When a Si atom (bonded to 3 O at 1.62 to 1.64 Å and 1 C at 1.87 Å; 3.2 Å from the defect's centre; 1.2 Å into the amorphous SiO2 from the interface at the C face (000-1) of 4H-SiC) at interstitial H (charge 0; spin moment 1 μB; 0.3 Å into the amorphous SiO2 from the interface at the C face (000-1) of 4H-SiC) in a stack of SiO2 on the polar faces of 4H-SiC is calculated with PBEsol ΔSCF on HSE06 geometries (remark: atoms' shifts narrowly missed their lab check; one small model of the interface; the mean of any spin-split line; the frozen core made Si's shifts 12% too large in test molecules), the change in the same atom's Si 2p binding energy on introducing the defect is 0.03 eV. When a Si atom (bonded to 1 H at 1.59 Å and 3 Si at 2.32 to 2.36 Å; bonded to the added H; 6.3 Å into the Si from the interface) at interstitial H (charge +1; 7.3 Å into the Si from the interface) in a stack of model 2 of the SiO2/Si(001) interface is calculated with HSE06 ΔSCF (remark: atoms' shifts narrowly missed their lab check; one small model of the interface; the frozen core made Si's shifts 12% too large in test molecules), the change in the same atom's Si 2p binding energy on introducing the defect is 1.11 eV. We ran PBEsol ΔSCF on r2SCAN geometries on the Se–S complex (Se_Si–S_Si) in diamond cubic silicon (space group #227) (charge +2, atom: Si with 1 S at 2.28 Å and 3 Si at 2.33 to 2.37 Å, 2.3 Å from the defect) (remark: such values missed their lab check; one k-point can split like atoms by about 0.3 eV; the frozen core may make Si's shifts 10 to 20% too large; less sure, as charge may have moved towards the hole) and found that its ΔEB(Si 2p) relative to the perfect crystal is 1.28 eV.